First-principles data

r2SCAN+rVV10 gives pyrochlore Re₂Cd₂O₇ (111) a surface energy γ of 1.31 J/m2. DFT-r2SCAN gives GaO₂H₂F (101) (P2₁/c, no. 14) a valence band maximum below the vacuum level of 8.52 eV. DFT (LDA) gives Be₃Rh₄ (I4/mmm, no. 139) a volume of 10.6 A^3/atom. the study of a defect in HSE06 (with r2SCAN's lattice and size correction) predicts that a substitutional Sn impurity at the B site (SnB) in CuBS₂ (I4̄2d, no. 122) has a HSE06 depth of the Sn donor level below the CBM of 0.82 eV, a HSE06 defect acceptor level above the VBM of 2.07 eV and a depth of the deepest CTL from the closest band edge (HSE06 hybrid functional) of 0.82 eV. r2SCAN+rVV10 gives Mg₉(CN₂)₇(OH)₂F₂ (P3̄m1, no. 164) a D_calc of 2.46 g/cm^3, an energy relative to the most stable decomposition products of 37 meV per atom and an atomization energy per atom of 5.34 eV atom⁻¹. DFT-r2SCAN gives Al₃Rb₆H₄F₁₁ (P4̄2m, no. 111) a total magnetic moment per atom of 0.00 μ_B/atom. DFT-r2SCAN predicts that CuGe₁₂Si₁₆P₃ (010) (P1, no. 1) has a surface energy γ of 1.20 J/m2. DFT-r2SCAN gives Al₈Y₂SrC₈ (001) (P2/m, no. 10) (remark: may be polar) a surface energy γ of 1.02 J/m2. DFT-r2SCAN gives TiCaTeO₆ (113) (P2₁/c, no. 14) a surface energy γ of 1.06 J/m2. a learned potential, on a structure that the potential relaxed and DFT didn't gives NiBaKSbO₆ (P3m1, no. 156) an equilibrium volume V_0 from ML force field relaxation only (no DFT relaxation) of 14.63 A^3/atom, a formation energy from a machine-learning potential on its own relaxed structure without DFT relaxation of -1.818 eV atom⁻¹ and a machine-learned force field energy above the hull of competing phases (MLFF-optimised geometry, not optimised by DFT) of 98 meV per atom. DFT-r2SCAN predicts that AlMn₄B₅ (Cmcm, no. 63) has a largest atomic magnetic moment of 2.63 μ_B, a magnetic polarization J of 0.00 T, a Fermi-level spin polarization magnitude of 0.00 % and a ferromagnetic stabilization energy relative to the lowest competing magnetic order of -78 meV per magnetic atom. r2SCAN+U gives FeCuGe₂O₆ (C2/c, no. 15) a total magnetic moment per atom of 0.00 μ_B/atom. DFT-r2SCAN predicts that Sr3HfTiGeO9 (P3m1) has a G of 115 GPa and a Young modulus of 286 GPa. DFT-r2SCAN predicts that InPtThLi (F4̄3m, no. 216) has a total magnetic moment per atom of 0.00 μ_B/atom. HSEsol predicts that BaCd18Zn17Se36 (I-4) has a total magnetic moment per atom of 0.00 μ_B/atom. DFT-r2SCAN gives Cd₂Au₃Ca (P6₃/mmc, no. 194) a total magnetic moment per atom of 0.00 μ_B/atom.